Calculated properties

Q: What does CCSD(T)//ωB97X-D3(BJ) give for the removal of one chlorine atom from an isolated AsH2Cl molecule to leave AsH2 (remark: not checked against measurements)?
A: The bond dissociation energy at 0 K is 3.07 eV.